First-principles data

Q: What does PBEsol give for Cu2CdSiSe2Te2 (Fmm2) (remark: without LO-TO splitting)?
A: The highest-frequency Γ mode without LO–TO splitting is 374 cm-1.

Q: What does SevenNet-0 (machine-learned potential) give for Co2Ni3Ag (P4/mmm) (+0.75% biaxial strain in the (001) plane)?
A: The average volume per atom is 12.2 Å^3/atom.

Q: What does BEEF-vdW give for SnBeSe2 (P63mc)?
A: The formation energy is -0.47 eV atom⁻¹.

Q: What does PBEsol give for FeB (Cmcm) (ε_biax = +2.4% in the (001) plane, all other strains zero)?
A: The magnetic moment is 0.67 μB/atom.
When unstrained FeB (FeB type, Pnma) is measured, the saturation moment per atom is 0.56 μB (bulk magnetic measurements).

Q: What does rVV10 give for Nb2O2IBr3 (P1) (+2% uniaxial strain along [010])?
A: The average volume per atom is 24.5 Å^3/atom.

Task: estimate the r2SCAN result for La3AlO (Pm-3m) (on the lattice of La3SnO).
Answer: average nearest-neighbor distance 2.740 angstrom and average of the 12 shortest interatomic distances from the Al site 3.579 angstrom

Q: What does PBEsol give for Ti4Cd3 (P6/mmm)?
A: The average volume per atom is 18.0 Å^3/atom.

Q: What does rVV10 give for ordered AlClI0.5Br1.5 (P1)?
A: The formation energy is -1.40 eV atom⁻¹.